Ca1 Pt2 Zn1 (C2/m), neutral H interstitial, 36-site supercell, all Δμ = 0 relative to the elemental phases
functional: SevenNet-l3i5 (machine-learned potential)
ΔEf: 0.26 eV

WCr7 (R-3m), neutral Cr vacancy (next to 7 Cr and 1 W), 32-atom cell, Cr-rich
functional: DFT-PBEsol
remark: doubtful: the cells may be in different spin or electronic states, so their differences needn't come from the stated change
ΔEf: 2.93 eV

Ti5Ta2Nb (Fmm2), neutral Ti vacancy (site 1 of 3), 32-atom cell, from the pure elements
functional: DFT-PBEsol
ΔEf: 2.19 eV

Al3 B4 Nd1 O12 (R32), neutral Al vacancy, 40-site supercell, all Δμ = 0 relative to the elemental phases
functional: SevenNet-l3i5+D3(BJ) (machine-learned potential)
ΔEf: 12.88 eV